Relaxed structures from a DFT study of Pb on Al's site in ScAl7N8 (Cm)

They can include metastable forms and reference structures, such as a clean host or a free molecule. Learned potentials proposed many of the starting structures, and made any amorphous part.

A periodic cell (Al27N32PbSc4, charge -3), relaxed in DD-RSH-CAM with forces of up to 0.15 eV/Å left:
64
Lattice="-5.0116 6.3218 5.4805 5.0116 6.3218 -5.4805 -5.0257 6.3218 -5.484" pbc="T T T"
Al -0.008 11.052 -8.128
N -0.701 9.494 -7.416
Al -2.554 9.485 -7.333
Al -2.502 12.641 -7.279
N -0.597 12.638 -7.267
Al -2.556 15.799 -7.33
Sc -0.038 9.256 -5.458
Al -4.981 9.423 -5.462
N 2.066 9.437 -5.455
N -3.079 9.479 -5.501
N -2.999 12.641 -5.456
N -3.057 15.814 -5.481
Al -4.963 15.872 -5.452
Sc -5.084 12.637 -5.26
N -5.62 10.833 -4.554
Al -2.439 11.039 -4.585
N -0.569 11.12 -4.587
Al -2.45 14.234 -4.573
N -5.615 14.453 -4.572
Al -2.599 7.899 -4.468
Al 2.644 7.912 -4.528
N -5.499 7.976 -4.433
N -5.495 17.306 -4.418
N -0.874 8.115 -4.116
Al -5.032 10.991 -2.764
N -3.058 11.032 -2.782
Al 0.002 11.039 -2.822
N -3.079 14.234 -2.759
Al -5.043 14.302 -2.796
N 1.911 4.77 -2.728
Al -5.031 7.902 -2.657
N 1.906 7.868 -2.727
N -3.146 4.738 -2.612
Al -0.016 4.75 -2.6
N -3.168 7.893 -2.601
Al -0.021 7.907 -2.59
N -5.832 12.652 -2.618
N -0.541 12.644 -2.082
Al -7.566 12.647 -1.97
N -5.721 9.452 -1.942
Al -2.39 12.627 -1.929
Al -2.455 3.142 -1.797
N -0.55 3.091 -1.766
Al -2.504 6.321 -1.771
N -0.611 6.323 -1.756
Al -2.439 9.488 -1.811
N -0.532 9.567 -1.74
Pb -4.866 12.592 -0.335
N -7.99 12.648 -0.057
Al -4.99 6.326 0.036
N -2.945 9.517 0.019
Sc -5.041 9.693 -0.003
N -2.41 12.633 -0.024
Sc -0.136 12.637 -0.048
N -3.026 6.32 0.07
N -5.594 7.856 0.904
Al -2.456 7.956 0.946
Al -2.459 4.681 0.952
Al -2.357 11.035 0.955
Al -7.585 11.087 1.007
N -5.823 10.964 1.303
N -3.143 4.69 2.719
Al -5.01 7.925 2.662
N -3.145 7.955 2.713

A periodic cell (Al27N32PbSc4, charge -4, net moment 1 μB), relaxed in DD-RSH-CAM:
64
Lattice="-5.0116 6.3218 5.4805 5.0116 6.3218 -5.4805 -5.0257 6.3218 -5.484" pbc="T T T"
Al -0.037 11.045 -8.125
N -0.704 9.474 -7.402
Al -2.56 9.476 -7.327
Al -2.508 12.642 -7.285
N -0.613 12.642 -7.27
Al -2.56 15.809 -7.326
Sc -0.007 9.262 -5.466
Al -4.997 9.434 -5.456
N -3.111 9.492 -5.513
N 2.103 9.465 -5.469
N -2.995 12.642 -5.461
N -3.105 15.795 -5.507
Al -4.993 15.853 -5.453
Sc -5.077 12.641 -5.304
Al -2.432 11.025 -4.591
N -0.561 11.124 -4.601
Al -2.435 14.256 -4.59
Al -2.646 7.917 -4.472
Al 2.632 7.913 -4.549
N -5.603 10.859 -4.545
N -5.601 14.426 -4.548
N -5.5 7.991 -4.42
N -5.5 17.295 -4.417
N -0.965 8.264 -4.092
N -3.051 11.03 -2.786
Al 0.003 11.034 -2.831
Al -5.022 14.259 -2.756
N -3.056 14.252 -2.782
N 1.921 4.76 -2.728
N 1.921 7.881 -2.726
Al -5.019 11.028 -2.749
Al -0.016 4.743 -2.649
N -3.191 4.75 -2.593
Al -5.051 7.917 -2.646
N -3.196 7.887 -2.591
Al -0.015 7.901 -2.649
N -5.85 12.644 -2.57
N -0.525 12.643 -2.109
Al -2.387 12.64 -1.951
N -5.717 9.488 -1.923
Al -7.559 12.644 -1.942
N -0.532 3.087 -1.751
Al -2.43 3.164 -1.828
Al -2.521 6.32 -1.781
N -0.621 6.322 -1.805
Al -2.423 9.472 -1.835
N -0.526 9.558 -1.745
Pb -4.707 12.636 -0.128
N -2.301 12.643 -0.071
Sc -0.15 12.642 -0.056
Al -4.982 6.322 0.024
N -2.905 9.495 0.008
Sc -5.014 9.698 0.009
N -8.001 12.644 -0.036
N -3.016 6.32 0.065
N -5.576 7.843 0.882
Al -2.378 11.048 0.929
Al -2.441 4.697 0.958
Al -2.44 7.943 0.956
Al -7.652 11.05 1.008
N -5.96 10.733 1.369
N -3.144 4.689 2.716
Al -5.009 7.929 2.65
N -3.145 7.953 2.714

A periodic cell (Al27N32PbSc4, charge -5), relaxed in DD-RSH-CAM:
64
Lattice="-5.0116 6.3218 5.4805 5.0116 6.3218 -5.4805 -5.0257 6.3218 -5.484" pbc="T T T"
Al -0.036 11.033 -8.126
N -0.681 9.452 -7.396
Al -2.539 9.459 -7.322
Al -2.491 12.632 -7.266
N -0.601 12.632 -7.267
Al -2.54 15.808 -7.319
Pb 0.37 6.312 -5.467
Sc 0.026 9.238 -5.467
Al -4.982 9.407 -5.472
N -3.106 9.475 -5.524
N 2.134 9.462 -5.483
N -3.103 15.791 -5.518
Al -4.982 15.86 -5.467
N -2.989 12.632 -5.447
Sc -5.086 12.633 -5.266
Al 2.628 7.894 -4.552
N -5.574 10.816 -4.556
Al -2.41 10.999 -4.598
N -0.536 11.116 -4.622
Al -2.413 14.262 -4.598
N -5.571 14.448 -4.552
Al -2.646 7.914 -4.478
N -5.488 7.969 -4.421
N -5.492 17.3 -4.42
N -1.013 8.378 -4.045
Al -4.998 11.034 -2.752
N -3.032 11.014 -2.795
Al 0.018 11.018 -2.846
N -3.033 14.249 -2.792
N 1.966 4.741 -2.702
Al 0.023 4.762 -2.7
Al 0.027 7.857 -2.705
N 1.971 7.88 -2.7
N -5.878 12.631 -2.741
Al -5 14.228 -2.748
N -3.195 4.75 -2.592
Al -5.049 7.91 -2.645
N -3.199 7.863 -2.591
N -0.513 12.632 -2.138
Al -7.523 12.633 -1.969
Al -2.388 12.632 -1.959
Al -2.39 3.169 -1.856
Al -2.378 9.443 -1.87
N -5.693 9.493 -1.916
N -0.501 3.072 -1.757
Al -2.505 6.309 -1.787
N -0.606 6.312 -1.809
N -0.491 9.553 -1.75
N -2.259 12.639 -0.104
Sc -0.143 12.633 -0.077
Al -4.953 6.313 0.014
N -2.87 9.478 -0.01
Sc -4.977 9.706 0.009
N -7.978 12.634 -0.048
N -2.987 6.31 0.06
N -5.549 7.832 0.859
Al -2.39 11.053 0.921
Al -2.403 4.69 0.961
Al -2.401 7.933 0.959
Al -7.654 11.03 1.003
N -6.008 10.602 1.412
Al -4.994 7.924 2.634
N -3.13 4.674 2.709
N -3.13 7.948 2.708
